Simulation summary

MACE-MPA-0+D3(BJ) (machine-learned potential) gives ZnSnO3 (zinc tin trioxide) (Pnc2) a bulk modulus of 170 GPa.
PET-OMat-S+D3(BJ) (machine-learned potential) gives GeSSe (P21/c) a bulk modulus of 18 GPa.
GGA-PBEsol gives FrCrSe2 (R3m) a bulk modulus of 48 GPa.
GGA-PBEsol gives Hg4Se3S (Cm) a bulk modulus of 53 GPa.
GGA-PBEsol predicts that Fe2CoGe (F-43m) has a bulk modulus of 226 GPa.
r2SCAN meta-GGA predicts that ordered Sr2Zn0.5Cd0.5Ge2OS6 (P-4) has a bulk modulus of 47 GPa.
SevenNet-l3i5 (machine-learned potential) predicts that MgLaNiAl (Cmc21) has a bulk modulus of 58 GPa.
PET-OMat-S (machine-learned potential) predicts that KNa2Au3C6 (C2/m) has a bulk modulus of 40 GPa.
GGA-PBEsol predicts that ordered In0.8Ga0.2Te (Immm) has a bulk modulus of 49 GPa.
SevenNet-l3i5 (machine-learned potential) predicts that ordered K0.5Rb0.5UO3 (Fm-3m) has a bulk modulus of 120 GPa.
r2SCAN meta-GGA gives Ca2Al3Se6 (C2/m) a bulk modulus of 55 GPa.
PET-OMat-S (machine-learned potential) gives Ni6Co5Pt (Pm) a bulk modulus of 189 GPa.
PET-OMAD-S (machine-learned potential) gives PdAu2In (I-4m2) a bulk modulus of 147 GPa.
GGA-PBEsol predicts that VMoNi8 (P4/m) has a bulk modulus of 246 GPa.
GGA-PBEsol predicts that MnNi6Sb (P-6m2) (remark: not the ground state) has a bulk modulus of 195 GPa.
PET-OMat-S+D3(BJ) (machine-learned potential) predicts that Zn4SnGe3N8 (P1) has a bulk modulus of 158 GPa.
GGA-PBEsol predicts that Ac4O4BrCl3 (I4mm) has a bulk modulus of 70 GPa.
SevenNet-l3i5 (machine-learned potential) predicts that La3CrAl3Ge2 (P-62m) has a bulk modulus of 71 GPa.
PET-OMat-S (machine-learned potential) predicts that ordered Ta2Ge0.5Si0.5 (P4/mcc) has a bulk modulus of 204 GPa.
GGA-PBEsol predicts that NbNi4Al5 (P4/mmm) has a bulk modulus of 169 GPa.
HSE12s predicts that Al2B4SbPAs4 (Cm) has a bulk modulus of 111 GPa.
GGA-PBEsol gives Sr2Pd2Ga (Fdd2) a bulk modulus of 56 GPa.
GGA-PBEsol gives Nb5Cu (P2/m) a bulk modulus of 180 GPa.
SevenNet-l3i5 (machine-learned potential) gives Fe5Sb4 (I4/m) (remark: doubtful: it relaxed to a cell whose proportions differ from the given one's by over 8%) a bulk modulus of 63 GPa.
HSE06 hybrid DFT gives SrB2C2 (I4/mcm) a bulk modulus of 136 GPa.
GGA-PBEsol predicts that Ir6Zn5Ge (Cmmm) has a bulk modulus of 241 GPa.
GGA-PBEsol predicts that YLuH2O2S2 (Pm) has a bulk modulus of 77 GPa.
GGA-PBEsol predicts that Ta4IrCo (P4/mcc) has a bulk modulus of 249 GPa.
PET-OMat-S (machine-learned potential) predicts that Sr2AuP (R3m) has a bulk modulus of 27 GPa.
GGA-PBEsol predicts that SrTcO3 (C2/m) has a bulk modulus of 95 GPa.
PET-OMat-S (machine-learned potential) predicts that MgNi4P2 (R-3m) has a bulk modulus of 115 GPa.
EAM (force field) predicts that W5Mo3 (R32) has a bulk modulus of 279 GPa.